Within WC, F<sub>8</sub>MgZn<sub>3</sub> [Immm, #71] (remark: doubtful: it includes the strain energy of another functional's geometry) is found to have a ΔH<sub>f</sub> of -2.59 eV atom⁻¹. Within PBEsol, Ge<sub>4</sub>PdPt<sub>3</sub>Ti<sub>4</sub> [P-43m, #215] is found to have a ΔH<sub>f</sub> of -0.84 eV atom⁻¹. Al<sub>2</sub>CNSc<sub>4</sub> [P-3m1, #164] was studied in mBEEF, where its ΔH<sub>f</sub> equals -0.87 eV atom⁻¹. Within PBEsol, InS<sub>2</sub>Sc [R-3m, #166] is found to have a ΔH<sub>f</sub> of -1.35 eV atom⁻¹. MgZn3S4 [Pmm2] was studied in PBEsol, where its ΔH<sub>f</sub> equals -0.97 eV atom⁻¹. Within MACE-MPA-0 (machine-learned potential), C<sub>4</sub>CdHgN<sub>4</sub>S<sub>4</sub> [I-4, #82] (remark: doubtful: it relaxed to a cell whose proportions differ from the given one's by over 8%) is found to have a ΔH<sub>f</sub> of 0.10 eV atom⁻¹. Lu<sub>6</sub>S<sub>12</sub>W [R-3, #148] was studied in PBEsol, where its ΔH<sub>f</sub> equals -1.63 eV atom⁻¹. MgIn2Se4 [I-42m] was studied in PBEsol, where its ΔH<sub>f</sub> equals -0.71 eV atom⁻¹.